{"compound": "L12 NbRu3", "system": "Cd_Nb defect, 1 in 8", "method": "DFT (PBEsol)", "density of states within about 0.4 eV of the Fermi energy [states/eV per atom]": 1.148}
{"compound": "monoclinic ordered Hf0.5Ti0.5SSe", "space_group": "C2/m, no. 12", "system": "two-dimensional crystal, 4 layers", "method": "r²SCAN+D3(BJ)", "electron affinity (EA) [eV]": 5.6}
{"compound": "ramsdellite-type titanium dioxide(100) slab", "system": "18.8 Å film", "method": "OFR2", "remark": "doubtful: it includes the strain energy of another functional's geometry", "surface energy γ [J/m^2]": 0.7, "experiment": "TiO2 (rutile, P42/mnm): mean surface energy = 2.2 J/m² (calorimetry)"}
{"compound": "ZrTiSe4", "space_group": "P2/m", "system": "Pt substituting for Ti, 1 in 4", "method": "OFR2", "density of states within about 0.4 eV of the Fermi energy [states/eV per atom]": 0.193}
{"compound": "rhombohedral ordered Ga0.25Al0.75P0.25Sb0.75(11-20) slab", "space_group": "R3m, no. 160", "system": "10.6 Å film", "method": "DFT (r2SCAN)", "average nearest-neighbour interatomic distance [Å]": 2.538, "film thickness measured between the outermost atomic centers [Å]": 9.320, "minimum interatomic distance [Å]": 2.312}
{"compound": "monoclinic ordered CuAl0.5Ga0.5Br4", "space_group": "C2, no. 5", "method": "DFT (PBEsol)", "crystallographic density Dx [g/cc]": 4.150, "average nearest-neighbour interatomic distance [Å]": 2.352, "lattice parameter a [Å]": 8.123, "b-axis length [Å]": 10.47, "length of lattice vector c [Å]": 8.122, "∠(a, c) of the conventional cell [°]": 90.02}
{"compound": "tetragonal RuAsO4", "space_group": "I4_1md, no. 109", "system": "V_Ru[0] defect, 24-atom cell", "method": "r²SCAN+rVV10", "density of states within about 0.4 eV of the Fermi energy [states/eV per atom]": 0.368}
{"compound": "MnAlSi", "space_group": "I4mm", "system": "(110) surface, 4.2 Å film", "method": "DFT (r2SCAN)", "maximum site-projected spin moment [μ_B]": 2.257}